Simulation summary

## Sc3TiPd12 (P-3m1)
r2SCAN results
volume: 15.5 Å³ per atom

## gallium aluminum phosphide (GaAl$_{3}$P$_{4}$) (P-43m)
PBEsol results
volume: 20.4 Å³ per atom

## calcium nickel silicide (CaNiSi$_{2}$) (P6$_{3}$/mmc), +1% uniaxial strain parallel to [0001]
r2SCAN results
volume: 17.3 Å³ per atom

## LaIr$_{2}$Zn$_{2}$ intermetallic (I4/mmm)
BLYP results
volume: 19.4 Å³ per atom